Calculated properties

Within DFT-PBEsol, a (11-20)-oriented TaVB4 surface [P6/mmm] (4.6 Å thick film) is found to have a calculated E_gap of 0.0 eV.

Within DFT (LDA), a (110)-oriented Fe5Pt4Pd surface [P4/mmm] (7.6 Å thick film) is found to have a calculated E_gap of 0.0 eV.

a (11-20)-oriented CaMg5P4 surface [P-3m1] (8.4 Å thick film) was studied in DFT-HSE06, where its calculated E_gap equals 2.0 eV.

Within rVV10, a (100)-oriented antimony oxysulfide surface [Cmc21] (5.8 Å thick film) (remark: doubtful: the cells may differ in a second way, such as a distortion that only some of them made, so their differences needn't come from the stated change) is found to have a calculated E_gap of 0.8 eV.

A sheet of Hf3VSe6Te2 [Pm] (1 layer) was studied in HSE06+D3(BJ), where its calculated E_gap equals 0.0 eV.

Within DFT-HSE06, a (100)-oriented CrB-type manganese monoboride surface (5.8 Å thick film) is found to have a calculated E_gap of 0.0 eV. As measured, bulk MnB (Pnma) has a band gap of 0 eV (a metal, no gap).

A (100) film of K2CdSiTe4 (about 13 Å thick (on the ordered crystal's own axes), with Se for the outermost Te) was studied in DFT-HSE06, where its calculated E_gap equals 2.4 eV.

a (100)-oriented Pd3Te2 surface [Cmcm] (5.8 Å thick film) was studied in DFT-HSE06, where its calculated E_gap equals 0.0 eV.

Within DFT-HSE06, a (010)-oriented PdGaF6 surface [P-1] (11.2 Å thick film) is found to have a calculated E_gap of 0.0 eV.

Within sX-LDA, Au3ZnSn3 [R-3] is found to have a calculated E_gap of 0.0 eV.

Within DFT-HSE06, a (010) slab of Hf2ZnSi (about 9 Å thick, orientation given in the ordered crystal's axes, with gallium in place of the outermost zinc) is found to have a calculated E_gap of 0.0 eV.

Within HSE03, SrScP [P4/nmm] is found to have a calculated E_gap of 0.0 eV.